Calculated properties

With transition-state theory on ωB97M-V//r2SCAN+rVV10, we obtain for tetrakis(dimethylamido)hafnium adsorbed on a full inhibitor layer of p-toluidine (bound by toluidine + OH* → C7H8N* + H2O; 4.2 per nm²), less one molecule per cell, on a-HfO2 slab with 6.7 surface OH per nm² (in-plane cell area 1.19 nm²) (remark: not checked against measurements; one patch of a glass that a learned potential made; with estimated vibrations) a Arrhenius activation energy of molecular desorption (250 °C) of 1.01 eV, a log10 of the rate constant of molecular desorption in s⁻¹ (150 °C) of 7.1, a log10 of the rate constant of molecular desorption in s⁻¹ (250 °C) of 9.4 and a log10 of the rate constant of molecular desorption in s⁻¹ (350 °C) of 10.9.